compound  space group  case  theory  enthalpy of formation [eV/atom]  expt.
Ni2FeV  Pmmm  -  r2SCAN  -0.13  -
Be5Ge3Si2N10  P1  -  PBE  -0.81  -
RbLaCdTe3  Cmcm  -  r2SCAN+rVV10  -1.34  -
AlLiSeBr2  C222  -  r2SCAN  -1.38  -
Ni4O5  I4/m  -  r2SCAN+U  -1.00  -
Mg(BrO3)2  Fdd2  -  r2SCAN  -0.43  -
MnNiS2  P-3m1  -  r2SCAN  -0.65  -
Re3Er2Si3  I4/m  -  r2SCAN  -0.37  -
Ba2RuO6B  R-3m  -  r2SCAN  -2.36  -
MgTiB2O6  R-3  -  r2SCANh  -2.94  -
RuUGe  Pnma  without spin polarization  r2SCAN  -0.42  -
EuSe  Pm-3m  -  r2SCAN+rVV10  -2.07  EuSe (Fm-3m): formation enthalpy = -450.4 kJ/mol (298.15 K, derived from mean atomisation enthalpy, Knudsen effusion mass spectrometry)